PBE0-D3(BJ)/SMD//B3LYP-D4 run on Si-Si bond oxidation by CH3CO3H with HF in aqueous solution, SiHF₂-SiH₃ cluster model of silicon, 3 further explicit waters, etchant at 1 mol/L, its parts already together, multistep oxidation (remark: this method missed its lab check; the change with temperature is unreliable) finished: log10 of the per-bond transition state theory rate in s⁻¹ at 80 °C with 1 M preformed etchant complex = 5.1
ωB97M-V//ωB97X-D3(BJ) run on gas-phase dissociation ScCl2(NMe2)⁻ → ScCl(NMe2)⁻ + Cl (remark: not checked against measurements) finished: D(0 K) = 5.59 eV
r2SCAN+rVV10 run on amorphous phase of Y₂O₃, reaction Y-O + NH3 → Y-NH2 + H-O of one molecule with one Y-O bond, at one 2.44 Å bond picked as typical, with the attacked Y bonded to 6 O, and the leaving O to 4 Y at angles of 100°, 106° and 142° to the bond, in the product (remark: a learned potential made the glass; other bonds change too; the attacked bond doesn't fully break) finished: net atomic charge on the attacked Y (Bader) = 2.22 e, Bader charge of the leaving oxygen = -1.42 e, Bader charge on the N atom of the molecule = -1.57 e, AIM charge on the hydrogen atom being transferred = 0.60 e
a collision-limit estimate on CCSD(T)//PBE0-D3(BJ) run on the gas-phase reaction AlMeCl2(PMe3) → AlMeCl2 + PMe3 (remark: not checked against measurements) finished: upper limit of log10 k∞ (k∞ in s⁻¹) at 200 °C = 5.3, upper limit of log10 k∞ (k∞ in s⁻¹) at 300 °C = 7.6, upper limit of log10 k∞ (k∞ in s⁻¹) at 400 °C = 9.3